Computed values

| Formula | Space group | System | Functional | Result |
|---|---|---|---|---|
| rhombohedral HfTiSi2 (hafnium titanium silicide) | R-3m, No. 166 | (11-20) face, 5.7 Å film | DFT (PBEsol) | mean distance to the nearest neighbour 2.510 Å; distance between the film's outermost nuclei 4.279 Å; shortest distance between two atoms 2.411 Å |
| rhombohedral PbMgSSe | R3m, No. 160 | Ga substitutional on Pb, 1 in 7 | DFT (PBEsol) | substitution energy 0.77 eV |